DFT results

## MgBa3Se4 (Pm-3m)
r2SCAN meta-GGA results
remark: doubtful: the cell and its end members may not have kept one structure
alloy formation enthalpy from the Fm-3m parent compounds MgSe and BaSe: 205.2 meV atom⁻¹